Simulation summary

iridium, neutral vacancy (V_Ir), 27-atom cell, from the pure elements
functional: DFT (LDA)
remark: doubtful: it includes the strain energy of another functional's geometry
defect formation enthalpy ΔHf: 2.46 eV
measured: Ir (Fm-3m): vacancy formation energy = 1.97 eV

La2CdSnO6 (P21/c), (001) surface, 9.0 Å film
functional: PBE0@PBE
calculated band gap: 4.01 eV

ordered PtGe0.5Si0.5 (Pmc2_1), (010) face, 12.2 Å film
functional: DFT-PBE
WF: 4.62 eV

InGaTeSe, sheet
functional: DFT-PBE
remark: doubtful: it includes the strain energy of another functional's geometry
ΔEf: -0.40 eV/atom

Ta2Ag3W3 (R-3m)
functional: DFT (LDA)
remark: doubtful: it includes the strain energy of another functional's geometry
alloy formation enthalpy from the Im-3m parent compounds Ta5W3 and Ag5W3: 131.8 meV/atom

ordered W0.5Mo0.5N (Imm2), (100) face, 4.3 Å film
functional: DFT-PBE
WF: 4.24 eV

LaLuSi2O7 (C2), aluminum-for-silicon substitution (Al_Si), 25% Al
functional: DFT (LDA)
calculated maximum gap around the Fermi energy: 4.456 eV
calculated gap between the highest occupied and lowest unoccupied levels: 0.000 eV

4H-silicon carbide, gallium-for-silicon substitution (Ga_Si) (site 2 of 2), 1 in 16
functional: DFT-PBEsol
a: 3.086 Å
lattice constant c: 10.16 Å
average distance from the dopant site to its 4 nearest neighbors: 1.989 Å
relative change in volume per atom: 1.149 %